Within rev-vdW-DF2, cyclo[CH2CH2CH2CH2CH] adsorbed on Si-terminated tetragonal MoSi2(112) is found to have a shortest bond from adsorbate C to surface Si of 1.91 Å and a longest C-C bond length within the adsorbate of 1.56 Å.